Computed values

We ran ωB97M-V/SMD//B3LYP-D4 with 12 explicit outer waters on the aqueous equilibrium [Sn(H2O)5]²⁺ + I⁻ ⇌ [SnI(H2O)5]⁺ (remark: this method missed its lab check; the method's mean absolute error on like measurements is 2.5 log units) and found that its log10 of the binding constant at 25 °C is -4.0 and its standard Gibbs energy of reaction at 25 °C is 22.7 kJ/mol.
When a lone Cu adatom on a double pseudomorphic Zn layer supported on Cu(100) is calculated with r2SCAN+rVV10 (remark: not checked against measurements; the search for paths was incomplete; a lower site may have been missed; the adatom is metastable, as it's lower once it enters or rearranges the surface; it may sink or react before it hops; the adatom is partly embedded, or the surface buckles under it; probably depends on the cell's size; the added element's arrangement is assumed), the hopping diffusion barrier in the easiest direction is 0.211 eV.
We ran r2SCAN+rVV10 on a substrate-free film of 6 cation layers cut parallel to (0001) from a wurtzite-type GaN crystal (P63mc) ((2×2) surface cell, NH2⁻ on the positive face and H⁺ on the negative face, 4 of each added per 35 Å²) (remark: not checked against measurements) and found that its polar displacement in the film's middle as a share of the bulk's (along the bulk's direction) is 109 %, its polar displacement of the cations relative to the anions in the film's middle (in-plane magnitude) is 0.000 Å and its polar displacement of the cations relative to the anions in the film's middle (toward the positive face) is 0.699 Å.
We ran r²SCAN on a freestanding 1.13-nm-thick (11-20)-oriented thin film of molybdenum monophosphide (P-6m2) (thickness: 7 atomic layers, top-side adsorbate: ordered F at 5.6 atoms/nm², temperature: 300 K, transport direction: [1-100]) (remark: not checked against measurements; magnetic here, unlike the bulk, perhaps spuriously; functionals differ widely on its moments) and found that its ballistic conductance per width (Fermi level shifted by -0.2 eV) is 3.94 G₀/nm, its ballistic conductance per width (Fermi level shifted by -0.1 eV) is 3.52 G₀/nm, its ballistic conductance per width (Fermi level shifted by +0.1 eV) is 3.09 G₀/nm and its ballistic conductance per width (Fermi level shifted by +0.2 eV) is 3.14 G₀/nm.
We ran r2SCAN with HSE06 band edges on tungsten incorporated on the aluminum sublattice (W_Al) in luzonite-type Ga0.75Al0.25As (ordered alloy) (remark: spin-orbit coupling matters here, and is left out; less sure for a partly filled d or f shell) and found that its transition level above valence band (+1/0) is 1.01 eV, its transition level below conduction band (+1/0) is 0.66 eV, its transition level above valence band (0/-1) is 1.37 eV and its transition level below conduction band (0/-1) is 0.30 eV.
When the dissociation of adsorbed MoF6 into adsorbed MoF5 and F on Al-precovered Mo(110) (14.3 Al atoms per nm²) (surface cell area 1.12 nm²) is calculated with harmonic transition-state theory on rev-vdW-DF2 (remark: this method missed its lab check on clean surfaces' barriers; an adsorbed state may be short-lived; the saddle is mainly another motion than the bond's breaking; may be too fast, as any rise to the separated fragments isn't counted), the log10 of the forward rate constant in s⁻¹ (200 °C) is 9.8, the log10 of the forward rate constant in s⁻¹ (300 °C) is 10.1 and the log10 of the forward rate constant in s⁻¹ (400 °C) is 10.4.
When the band of the C-C stretch of CH bonded to two C and Ru (mixed with the bend of CH bonded to two C and Ru; the higher in wavenumber of 2 such; 2 modes per cell) at the reacting site before the step O-Ru(C5H5)* + H2O + H2O → O-Ru(OH)* + CpH + H2O (earlier: RuCp2 binds at O-H and loses Cp as CpH) on α-cristobalite SiO2(101) slab bearing 4.9 single silanols (≡Si-OH) per square nanometer of surface (cell area 1.6 nm²) is calculated with r2SCAN+rVV10 (remark: such values missed their lab check in r2SCAN+rVV10), the harmonic wavenumber (intensity-weighted mean) is 1370 cm-1 and the harmonic wavenumber with D in place of H is 1343 cm-1.
We ran r²SCAN on palladium (Fm-3m) (under (111)[-1-12] shear, all other stress components relaxed) (remark: a lower, probably false magnetic state was set aside; past the first instability in r2SCAN) and found that its strain energy (at 10.5% shear strain) is 16.8 meV/atom, its strain energy (at 14% shear strain) is 30.3 meV/atom, its strain energy (at 17.5% shear strain) is 47.3 meV/atom, its strain energy (at 21% shear strain) is 66.8 meV/atom, its strain energy (at 21.9% shear strain) is 71.9 meV/atom and its strain energy (at 22.8% shear strain) is 77.0 meV/atom.
When Pca2₁ HfO2 with Sr on 3.12% and Ta on 6.25% of the cation sites (fully relaxed, single Hf29Ta2SrO64 SQS) is calculated with r2SCAN+rVV10, the mean Born effective charge of Ta is 6.19 e, the mean Born effective charge of Hf is 5.22 e, the mean Born effective charge of Sr is 2.64 e and the mean Born effective charge of O is -2.60 e.
We ran r²SCAN on an In atom (with a share of the trapped electrons; neighbours O at 2.21, 2.25, 2.25 and 2.35 Å; nearest metal In at 2.86 Å; 1.75 Å from the defect) at an O vacancy (charge 0; the missing O was bonded to 2 In and 1 Zn; nearest metals In at 1.8 Å, Zn at 2.0 Å, In at 2.1 Å, In at 3.5 Å and Ga at 3.5 Å) in amorphous In-Ga-Zn oxide (In:Ga:Zn = 4:2:3) (remark: not checked against measurements; a learned potential made the glass; with the core hole its sign may differ) and found that its initial-state In 1s binding-energy shift (relative to its element's mean in the defect-free film) is 0.59 eV and its initial-state In 1s binding-energy shift (relative to the same atom without the defect) is 0.30 eV.
When N on O's site near the interface of amorphous Al2O3 on amorphous InGaZnO4 (5.2 Å into the amorphous Al2O3 from interface 2, at a site bonded to 3 Al) is calculated with HSE06 (remark: one site in one model; includes a wider rearrangement of the stack; not converged with the cell's size; an unsure charge correction; this method missed its lab check), the effective correlation energy U (charge +2) is 0.38 eV.
When the etch step HCl(g) → Cl (on 1 Zr) + H (on 1 O) (HCl splitting its H-Cl bond, starting over Zr and O) on monoclinic ZrO2(-111), hydroxylated, with 2.3 terminal and 2.3 μ-OH and 2.3 H2O per nm² (1.33 nm² surface cell) is calculated with r2SCAN+rVV10 (remark: not checked against measurements; no saddle was found), the activation barrier (from the start of the path) is 0.00 eV.
When SiH3Cl(ads) → SiH2Cl(ads) + H(ads) over Cp-precovered (1.9 per nm²) Co/Si-terminated CoSi(100) (surface cell area 1.56 nm²) is calculated with r2SCAN+rVV10//rev-vdW-DF2 (remark: the same calculation in rev-vdW-DF2 missed its lab check on clean surfaces' barriers; the slab's lower magnetic state isn't used), the reverse activation barrier from the separately adsorbed products is 0.72 eV and the energy of the transition state relative to the gas-phase reactant is -1.37 eV.
When an O atom (bonded to 2 In and 1 Ga at 1.84 to 2.19 Å) in amorphous oxide with a metal composition of In:Ga:Zn = 2:3:1 (pristine structure from quench run 7) is calculated with r2SCAN with semicore states (remark: such values missed their lab check; a learned potential made the glass), the quadrupole coupling C_Q of ¹⁷O is 5.36 MHz.
We ran HSE06 on r2SCAN geometries on a Ga atom (with a share of the trapped electrons; neighbours O at 1.84, 1.91 and 2.02 Å; nearest metal Ga at 2.43 Å; 2.09 Å from the defect) at an O vacancy holding one H (charge -1; as H on metal; the missing O was bonded to 2 Ga and 1 Zn; nearest metals Ga at 1.4 Å, Ga at 2.1 Å, Zn at 2.6 Å, Ga at 2.9 Å and Ga at 3.1 Å) in amorphous oxide with a metal composition of In:Ga:Zn = 1:2:1 (remark: such values missed their lab check; a learned potential made the glass; it may ionize in a larger cell; metals trap two of the electrons, and in HSE06 such forms are almost never as stable as charge +1; the sign means little, as η is near 1) and found that its quadrupole coupling C_Q of ⁷¹Ga is -27.2 MHz and its field-gradient asymmetry η is 0.86.
When the saddle point for the gas-phase WCl6 + CH3CH2OH → W(CH3CH2O)Cl5 + HCl protonolysis reaction (reaction path with 2S+1 = 1) is calculated with ωB97X-V, the W-Cl distance (breaking bond) is 3.04 Å, the W-Cl Mayer bond order (breaking bond) is 0.43, the H-O distance (breaking bond) is 1.19 Å, the H-O Mayer bond order (breaking bond) is 0.41, the W-O distance (forming bond) is 2.03 Å and the W-O Mayer bond order (forming bond) is 0.74.
When an ordered monolayer of the carboxylic acid C9H18O2 (R-COOH → RCOO* + ½ H2, R = octyl) on bare W(110) surface is calculated with r2SCAN+rVV10 on rev-vdW-DF2 geometries (remark: not checked against measurements; a small difference, which magnifies errors; at one density or more, a carboxylate has bent over, and binds through its carbon too), the reaction energy per added molecule (on going from 4.04 to 4.72 per nm², negative if favourable) is -3.6 eV.
We ran HSE06 ΔSCF on r2SCAN+rVV10 geometries on a surface Al atom (bonded to 4 O and F, and to O of the adsorbate; 1.8 Å below the adsorbate-free surface's top heavy atom) beside intact adsorbed RuO4 on a-Al2O3 (7.2 F/nm²) (at a coverage of 0.90/nm²) (remark: its lab check passed, but had no case like this; one small patch, and a learned potential made the glass; the surface is metastable, as it has a lower form; its calibration, in a metal, may not carry over) and found that its core-level Al 2p3/2 binding energy (from the vacuum level of the adsorbate-free surface, calibrated to one measured line) is 81.85 eV.
We ran r²SCAN on a vacancy–gallium defect pair (V_O–Ga_Zn) in wurtzite zinc monoxide (P6_3mc) (spin state with total moment 1 μB for defect charge +2 and 0 μB for defect charge +1) (remark: one charge is never the lowest (negative U); the pair isn't bound at some charges; one charge would lose its carrier to a band) and found that its mass-weighted displacement ΔQ between the charge states (+2/+1) is 6.10 amu^½ Å and its largest displacement of an atom between the charge states (+2/+1) is 0.43 Å.
When interstitial palladium (Pd_i) in vanadium(III) nitride (P-6m2) is calculated with optB86b-vdW on r2SCAN geometries (remark: not checked against measurements; it pushes an atom of V off its site), the solution energy (against bulk Pd) is 12.94 eV.
When the gas-phase dissociative ionization e⁻ + Mo(NCMe)2 → Mo(NCMe) + MeCN⁺ + 2 e⁻ (NCMe: acetonitrile) is calculated with B2GP-PLYP-D3(BJ)//ωB97X-D3(BJ) (remark: not checked against measurements), the thermochemical threshold energy at 0 K is 14.01 eV.
When Sn on Mo's site beside an adatom of H in free-standing monolayer 2H-MoS2 is calculated with HSE06 (remark: such values missed their lab check), the transition level above valence band (+1/0) is 0.41 eV, the transition level below conduction band (+1/0) is 1.81 eV, the transition level relative to the vacuum level (+1/0) is -5.96 eV, the transition level above valence band (0/-1) is 1.21 eV, the transition level below conduction band (0/-1) is 1.01 eV and the transition level relative to the vacuum level (0/-1) is -5.17 eV.
When the etch step PF3(g) → F (on 1 Ge) + PF2 (on 1 O) (PF3 breaking its P-F bond) on clean (110) face of GeO2 in the tetragonal rutile structure (1.07 nm² surface cell) is calculated with r2SCAN+rVV10 (remark: sensitive to the slab's thickness), the computed gap of the thin slab with its surface states (before the step) is 2.26 eV, the computed gap of the thin slab with its surface states (at the transition state) is 2.32 eV and the computed gap of the thin slab with its surface states (with the products adsorbed) is 2.29 eV.
When vacancy-mediated migration of iron in ScAl (Pm-3m) (substitutional on the Sc site, paired with a Sc vacancy, chemical potentials limited by the elemental phases or spontaneous vacancy formation, competing compounds neglected) is calculated with r²SCAN (remark: this method missed its lab check; may not be converged with the cell's size; diffusion in real samples may be far faster), the activation energy of diffusion with equilibrium vacancies (Sc-rich) is 2.50 eV and the activation energy of diffusion with equilibrium vacancies (Al-rich) is 1.51 eV.
We ran r2SCAN+rVV10 on a surface Si atom (bonded to 3 O, and to O of the adsorbate; 1.9 Å below the adsorbate-free surface's top heavy atom) beside reacted CF3COOH (inserted into a surface Si-N bond) on amorphous Si2N2O with surface densities of 1.7 NH2, 3.4 OH and 3.4 NH per nm² (at a coverage of 0.85/nm²) (remark: one small patch, and a learned potential made the glass; the surface is metastable, as it has a lower form; other products may be lower) and found that its shortest bond length Si-O is 1.60 Å, its longest bond length Si-O is 1.63 Å and its bond length Si-O (to the adsorbate) is 1.64 Å.
When a surface Al atom (bonded to F and 3 N; 1.7 Å below the adsorbate-free surface's top heavy atom) beside intact adsorbed acetic acid on AlN(0001) with a 3:4 ratio of adsorbed F to top-layer Al (at a coverage of 1.00/nm²) is calculated with r2SCAN ΔSCF on r2SCAN+rVV10 geometries (remark: its lab check passed, but had no case like this; the slab has an unscreened polarization field; the slab's own field lowers the top's lines by roughly 0.55 eV against the substrate's; its calibration, in a metal, may not carry over; a bond of the surface opens), the core-level Al 2p3/2 binding energy (from the vacuum level of the adsorbate-free surface, calibrated to one measured line) is 79.74 eV.
When a Ga atom (bonded to 4 O; 2.89 Å from the defect) at interstitial H (charge +1; as a hydroxyl; nearest metals In at 2.6 Å, Zn at 2.7 Å, In at 2.8 Å, In at 2.8 Å and Ga at 2.9 Å) in amorphous oxide with a metal composition of In:Ga:Zn = 5:1:6 is calculated with LAK on r2SCAN geometries (remark: such values missed their lab check; a learned potential made the glass; the sign means little, as η is near 1), the quadrupole coupling C_Q of ⁷¹Ga is 11.2 MHz.
We ran HSE06 on r2SCAN geometries on an O atom (bonded to 2 Ga and 1 Zn; to 2 Ga and 2 Zn without the defect; 2.90 Å from the defect) at an O vacancy (charge 0; the missing O was bonded to 3 Ga; nearest metals Ga at 1.6 Å, Ga at 1.7 Å, Zn at 3.4 Å, Zn at 3.4 Å and Ga at 3.5 Å) in amorphous oxide of Ga and Zn in the atomic ratio 2:1 (remark: such values missed their lab check; a learned potential made the glass; includes a lasting rearrangement of the glass) and found that its quadrupole coupling C_Q of ¹⁷O is 4.26 MHz.
We ran LAK on r2SCAN geometries on an O atom (bonded to 1 In and 2 Ga; 2.74 Å from the defect) at interstitial H (charge -1; as a hydroxyl; nearest metals In at 2.6 Å, In at 2.6 Å, Ga at 2.7 Å, In at 2.7 Å and Ga at 3.0 Å) in amorphous oxide with a metal composition of In:Ga:Zn = 3:2:1 (remark: such values missed their lab check; a learned potential made the glass; it may ionize in a larger cell; metals trap two of the electrons, and in HSE06 such forms are almost never as stable as charge +1) and found that its quadrupole coupling C_Q of ¹⁷O is 6.01 MHz.
When a C atom (in a molecule with no bond to the surface; bonded to 2 H and 2 C; 1.5 Å above the adsorbate-free surface's top heavy atom) of intact adsorbed Ru(EtCp)2 on a-Si3N4 with 4.3 NH2/nm² and 4.3 NH/nm² (at a coverage of 0.86/nm²) is calculated with PBEsol ΔSCF on r2SCAN+rVV10 geometries (remark: not checked against measurements; one small patch, and a learned potential made the glass; the surface is metastable, as it has a lower form), the core-level C 1s binding-energy shift (relative to C bonded to 2 H and 2 C in gaseous Ru(EtCp)2) is -1.50 eV.
We ran r2SCAN+rVV10 on the band of the antisymmetric C-H stretch of CH3 bonded to three Rh (2 modes per cell) at the reacting site after the step InMe3 → InMe2* + Me* on bare Rh(111) (1.0 nm² cell) (remark: such values missed their lab check in r2SCAN+rVV10; the product may have lower forms) and found that its harmonic wavenumber of the band's lowest mode is 2818 cm-1 and its harmonic wavenumber of the band's highest mode is 2834 cm-1.
When the aqueous cleavage of the Si-Si bond of SiH2(OH)-SiH3 (a cluster model of silicon) by OH⁻ with N(CH3)4⁺ (3 further explicit waters, etchant at 1 mol/L, its parts already together, associative path) is calculated with PBE0-D3(BJ)/SMD//B3LYP-D4 (remark: this method missed its lab check), the Gibbs energy of the product complex relative to the separated reactants (25 °C) is -98.6 kJ/mol.